DFT results

formula & space group & method & result \\
\hline
C$_{16}$H$_{15}$N$_{3}$O$_{2}$S & P-1, No. 2 & r²SCAN+rVV10 & calculated direct gap E$_{g}$^dir 2.20 eV \\
AuBrF$_{2}$ & Pnna, No. 52 & r²SCAN+rVV10 & calculated direct gap E$_{g}$^dir 1.86 eV; calculated E$_{gap}$ with SO coupling 1.84 eV \\
Tl3La2USe6 & C2/m & HSE06 & calculated direct gap E$_{g}$^dir 1.61 eV \\
(CH$_{3}$NH$_{3}$)$_{2}$NaRuCl$_{6}$ & C2/m, No. 12 & HSE06 & calculated direct gap E$_{g}$^dir 2.16 eV \\
NaCaPaS$_{4}$ & Imma, No. 74 & HSE06 & calculated direct gap E$_{g}$^dir 2.89 eV; calculated E$_{gap}$ with SO coupling 2.69 eV; calculated direct band gap with SOC 2.69 eV \\
KMnInBr$_{4}$ & P2$_{1}$/m, No. 11 & HSE06 & calculated direct gap E$_{g}$^dir 4.13 eV \\
C$_{12}$H$_{17}$AlK$_{4}$O$_{18}$ & P-1, No. 2 & HSE06 & calculated direct gap E$_{g}$^dir 6.23 eV; calculated E$_{gap}$ with SO coupling 6.18 eV \\
RaGaH$_{5}$ & P2$_{1}$, No. 4 & HSE06 & calculated direct gap E$_{g}$^dir 4.75 eV; calculated E$_{gap}$ with SO coupling 4.41 eV; calculated direct band gap with SOC 4.73 eV \\